Computed values

Q: What does transition-state theory on r²SCAN+rVV10 give for one Ne atom in glassy Ta2O5 (remark: not checked against measurements; a learned potential made the glass; uncertain by an order of magnitude or more; a real film may be far more permeable; in some cells the top is approximate, as no saddle converged, or the barrier is only a lower bound for its path)?
A: The base-10 logarithm of the dilute-gas permeability P in mol/(m s Pa) at 25 °C, median across 5 cells is -37.0, the base-10 logarithm of the dilute-gas permeability P in mol/(m s Pa) at 200 °C, median across 5 cells is -28.5 and the base-10 logarithm of the dilute-gas permeability P in mol/(m s Pa) at 400 °C, median across 5 cells is -24.2.

Task: estimate the transition-state theory on r²SCAN on r²SCAN+rVV10 geometries result for one NH3 molecule in SiOₓ (amorphous, x = 1.75, cell formula Si40O70) (remark: not checked against measurements; the glass is a bond-switching model; may hold only below about 10^3 Pa; uncertain by an order of magnitude or more; a real film may be far more permeable; in some cells a lower path may be missing).
Answer: base-10 logarithm of the dilute-gas permeability P in mol/(m s Pa) at 25 °C, median across 5 cells -29.4

Task: estimate the transition-state theory on PBE0-D3(BJ) on r²SCAN+rVV10 geometries result for one N2 molecule in glassy GeS2 (remark: not checked against measurements; a learned potential made the glass; uncertain by an order of magnitude or more; a real film may be far more permeable; in some cells the top is approximate, as no saddle converged, or one of the path's saddles is unconfirmed, so the barrier may be too low, or the energy may include a settling of the glass).
Answer: base-10 logarithm of the dilute-gas permeability P in mol/(m s Pa) at 25 °C, median across 5 cells -22.1, base-10 logarithm of the dilute-gas permeability P in mol/(m s Pa) at 200 °C, median across 5 cells -19.4 and base-10 logarithm of the dilute-gas permeability P in mol/(m s Pa) at 400 °C, median across 5 cells -17.9

Task: estimate the transition-state theory on PBE0-D3(BJ) on r²SCAN+rVV10 geometries result for one H2 molecule in glassy LaAlO3 (remark: not checked against measurements; a learned potential made the glass; for the intact gas, which may also react with the glass; uncertain by an order of magnitude or more; a real film may be far more permeable; in some cells the gas reacts beyond the saddle, or a lower path may be missing).
Answer: base-10 logarithm of the dilute-gas permeability P in mol/(m s Pa) at 25 °C, median across 5 cells -36.3, base-10 logarithm of the dilute-gas permeability P in mol/(m s Pa) at 200 °C, median across 5 cells -28.0 and base-10 logarithm of the dilute-gas permeability P in mol/(m s Pa) at 400 °C, median across 5 cells -23.8

Task: estimate the transition-state theory on r²SCAN+rVV10 result for one He atom in glassy WO3 (remark: not checked against measurements; a learned potential made the glass; its cells are open ones, with large voids; may be far too high, as there is hardly a barrier; uncertain by an order of magnitude or more; a real film may be far more permeable; in some cells the top is approximate, as no saddle converged, or the barrier is only a lower bound for its path, or a lower path may be missing).
Answer: base-10 logarithm of the dilute-gas permeability P in mol/(m s Pa) at 25 °C, median across 3 cells -11.8, base-10 logarithm of the dilute-gas permeability P in mol/(m s Pa) at 200 °C, median across 3 cells -11.8 and base-10 logarithm of the dilute-gas permeability P in mol/(m s Pa) at 400 °C, median across 3 cells -11.8

Task: estimate the transition-state theory on r²SCAN+rVV10 result for one Ar atom in amorphous Ga2O3 (at one cell's bottleneck, centred 1.81 Å from the nearest atom of the undisturbed glass, closest contact Ar to O 2.50 Å) (remark: not checked against measurements; a learned potential made the glass; bonds of the glass change; what the saddle joins is unconfirmed; a lower path may be missing; the top is approximate, as no saddle converged; uncertain by an order of magnitude or more; a real film may be far more permeable).
Answer: cell-specific log10 permeability (mol/(m s Pa), dilute gas, T = 25 °C) -99.9, cell-specific log10 permeability (mol/(m s Pa), dilute gas, T = 200 °C) -68.2 and cell-specific log10 permeability (mol/(m s Pa), dilute gas, T = 400 °C) -52.1

Q: What does transition-state theory on r²SCAN+rVV10 give for one Ne atom in glassy Y2Si2O7 (at one cell's bottleneck, in a ring of 2 Y, 3 Si and 5 O atoms, centred 1.22 Å from the nearest atom of the undisturbed glass, closest contact Ne to O 2.34 Å) (remark: not checked against measurements; a learned potential made the glass; bonds of the glass change; uncertain by an order of magnitude or more; a real film may be far more permeable)?
A: The cell-specific log10 permeability (mol/(m s Pa), dilute gas, T = 25 °C) is -48.9, the cell-specific log10 permeability (mol/(m s Pa), dilute gas, T = 200 °C) is -36.1, the cell-specific log10 permeability (mol/(m s Pa), dilute gas, T = 400 °C) is -29.5 and the cell-specific log10 permeability (mol/(m s Pa), dilute gas, T = 900 °C) is -22.9.

Q: What does transition-state theory on r²SCAN+rVV10 give for one Ne atom in glassy InGaZnO4 (at one cell's bottleneck, in a ring of 1 Ga, 1 In, 2 Zn and 4 O atoms, centred 1.48 Å from the nearest atom of the undisturbed glass, closest contact Ne to O 2.21 Å) (remark: not checked against measurements; a learned potential made the glass; bonds of the glass change; uncertain by an order of magnitude or more; a real film may be far more permeable)?
A: The cell-specific log10 permeability (mol/(m s Pa), dilute gas, T = 25 °C) is -54.9, the cell-specific log10 permeability (mol/(m s Pa), dilute gas, T = 200 °C) is -39.8 and the cell-specific log10 permeability (mol/(m s Pa), dilute gas, T = 400 °C) is -32.2.

Q: What does transition-state theory on r²SCAN+rVV10 give for one N2 molecule in glassy TiSi2O6 (at one cell's bottleneck, in a ring of 2 Ti, 4 Si and 6 O atoms, centred 2.24 Å from the nearest atom of the undisturbed glass, closest contact N to O 2.55 Å) (remark: not checked against measurements; a learned potential made the glass; bonds of the glass change; uncertain by an order of magnitude or more; a real film may be far more permeable)?
A: The cell-specific log10 permeability (mol/(m s Pa), dilute gas, T = 25 °C) is -31.8, the cell-specific log10 permeability (mol/(m s Pa), dilute gas, T = 200 °C) is -25.6, the cell-specific log10 permeability (mol/(m s Pa), dilute gas, T = 400 °C) is -22.5 and the cell-specific log10 permeability (mol/(m s Pa), dilute gas, T = 900 °C) is -19.2.

Q: What does transition-state theory on r²SCAN+rVV10 give for one Ne atom in glassy ZnSnO3 (at one cell's bottleneck, in a ring of 4 Sn, 1 Zn and 5 O atoms, centred 1.63 Å from the nearest atom of the undisturbed glass, closest contact Ne to O 2.20 Å) (remark: not checked against measurements; a learned potential made the glass; the energy may include a settling of the glass; uncertain by an order of magnitude or more; a real film may be far more permeable)?
A: The cell-specific log10 permeability (mol/(m s Pa), dilute gas, T = 25 °C) is -49.8, the cell-specific log10 permeability (mol/(m s Pa), dilute gas, T = 200 °C) is -36.5 and the cell-specific log10 permeability (mol/(m s Pa), dilute gas, T = 400 °C) is -29.8.

Task: estimate the transition-state theory on r²SCAN+rVV10 result for one CO2 molecule in amorphous As2Se3 (at one cell's bottleneck, centred 2.23 Å from the nearest atom of the undisturbed glass, closest contact C to As 2.92 Å) (remark: not checked against measurements; a learned potential made the glass; a lower path may be missing; uncertain by an order of magnitude or more; a real film may be far more permeable).
Answer: cell-specific log10 permeability (mol/(m s Pa), dilute gas, T = 25 °C) -32.0, cell-specific log10 permeability (mol/(m s Pa), dilute gas, T = 200 °C) -26.0 and cell-specific log10 permeability (mol/(m s Pa), dilute gas, T = 400 °C) -22.8

Q: What does transition-state theory on r²SCAN+rVV10 give for one H2 molecule in amorphous GeSe (at one cell's bottleneck, centred 2.11 Å from the nearest atom of the undisturbed glass, closest contact H to Se 2.54 Å) (remark: not checked against measurements; a learned potential made the glass; uncertain by an order of magnitude or more; a real film may be far more permeable)?
A: The cell-specific log10 permeability (mol/(m s Pa), dilute gas, T = 25 °C) is -25.7, the cell-specific log10 permeability (mol/(m s Pa), dilute gas, T = 200 °C) is -21.1 and the cell-specific log10 permeability (mol/(m s Pa), dilute gas, T = 400 °C) is -18.7.